r2SCAN run on Ca₄Ba₂Si₃GeO₁₄ [Pm] finished: density = 3.578 g/cm³, mean distance to the nearest neighbour = 1.835 Å, lattice constant a = 7.518 Å, lattice constant b = 7.302 Å, lattice constant c = 7.705 Å, β of the conventional cell = 116.5 °
OFR2 run on Al₅Co₂Ru₃ [R3̄m] finished: volume = 12.5 Å³ per atom
BEEF-vdW run on SnCo₄Nb₈Sb₃ [Cm], (100) plane strained biaxially by -1.2% finished: density of states within about 0.4 eV of the Fermi level = 0.871 states/eV per atom
rVV10 run on C₅H₁₂Se₄ [I4̄] finished: elastic constant C11 = 20.17 GPa, elastic constant C12 = 13.89 GPa, elastic constant C13 = 7.62 GPa, elastic constant C33 = 20.41 GPa, elastic constant C44 = 0.07 GPa
SevenNet-l3i5 (machine-learned potential) run on BaMg2LaNi [P4/mmm] finished: formation energy = -0.04 eV per atom
r2SCAN run on PtS (platinous sulfide) [P4₂/mmc], (001) plane strained biaxially by -0.75% (remark: doubtful) finished: hole mass (harmonic mean over directions) = 0.419 m_e
LDA+U run on ZrMnY₂S₆ [R3], spin spiral, turn angle 120° finished: net magnetic moment = 0.00 μB per atom
MACE-MPA-0 (machine-learned potential) run on Ti₂SiMoC₄ [P3m1], (0001) plane strained biaxially by -3% finished: volume = 12.0 Å³ per atom
rev-vdW-DF2 run on D022 InPd₃ finished: density of states within about 0.2 eV of the Fermi level = 0.458 states/eV per atom, mean Fermi velocity = 5.764 10⁵ m/s
WC run on Co [Fm-3m], spins parallel finished: net magnetic moment = 1.60 μB per atom [experiment: Co (fcc, Fm-3m): saturation moment per atom = 1.7 μB (approximate value)]
evGW0@r2SCAN run on GaInB₂As₄ [P1], (001) plane strained biaxially by -0.75% finished: computed band gap = 0.67 eV
GFN1-xTB (tight binding) run on W₃NbS₃Se₅ [P3m1], under an applied pressure of 1 GPa finished: volume = 17.5 Å³ per atom
M06-HF run on NaHSe (sodium hydroselenide) [C2/m] finished: onset of strong absorption (10 per μm) = 8.304 eV, reflectance at 589 nm = 4.615 %, refractive index at 589 nm = 1.547, extinction coefficient at 589 nm = 0.000, refractive index at 193 nm = 1.703
optB88-vdW run on Ni₃ZrGe₂Si₂ [Pm] finished: density of states within about 0.2 eV of the Fermi level = 0.392 states/eV per atom
rev-vdW-DF2 run on Mo2WTe6 [C2/m] finished: mean distance from the W site to its 6 nearest neighbours = 2.731 Å
PBEsol run on CoRb₂F₆ [Fm3̄m], lattice parameters set to Cs₂CoF₆ values finished: density of states within about 0.2 eV of the Fermi level = 0.915 states/eV per atom, spin polarisation near the Fermi level = -100 %, largest spin moment on one atom = 0.809 μB